DFT results

With PET-OMAD-S (machine-learned potential), we obtain for a neutral nitrogen interstitial (N_i) in intermetallic MgIrPtZn (F-43m, #216) (32-atom supercell, referenced to the pure elements) a ΔEf of 2.59 eV. Calculations on a neutral missing silicon atom (VSi) (site 3 of 4) in Sn2GeSi2 (P1, #1) (30-atom supercell, referenced to the pure elements) with optB86b-vdW (remark: doubtful: it includes the strain energy of another functional's geometry) yield a ΔEf of 1.79 eV. Calculations on a neutral O vacancy (site 4 of 8) in Cd3Ga2HfO8 (Cm) (28-atom cell, from the pure elements) with DFT (PBEsol) yield a ΔEf of 2.36 eV. Calculations on a neutral missing copper atom (VCu) in intermetallic Y3PdCu2 (P4/mmm, #123) (24-atom supercell, referenced to the pure elements) with rMS-RPBEl (remark: doubtful: it includes the strain energy of another functional's geometry) yield a ΔEf of 1.03 eV.